Simulation summary

cubic CoWSi in F4̄3m, no. 216 by r2SCAN+rVV10 -> net magnetic moment μ 0.3 μ_B/atom
trigonal manganese(II) fluoride (MnF₂) in P3̄1m, no. 162 by r2SCAN+U+rVV10 -> net magnetic moment μ 0.6 μ_B/atom
orthorhombic ScLaOSe₂ in Pnma, no. 62 by r2SCAN+rVV10 -> net magnetic moment μ 0.0 μ_B/atom
NaScSe2 in Pmmn by r2SCAN -> net magnetic moment μ 0.0 μ_B/atom
CrMn6C3 in P63mc by PBE -> net magnetic moment μ 0.0 μ_B/atom
hexagonal SnCdNa₂ in P6₃/mmc, no. 194 by r2SCAN -> net magnetic moment μ 0.0 μ_B/atom
orthorhombic vanadium tetrabromide (VBr₄) in Cmc2₁, no. 36 by r2SCAN+U+rVV10 (remark: the magnetic order is undecided) -> net magnetic moment μ 0.2 μ_B/atom
rhombohedral ZrFe₃F₁₃ in R3̄m, no. 166 by r2SCAN -> net magnetic moment μ 0.0 μ_B/atom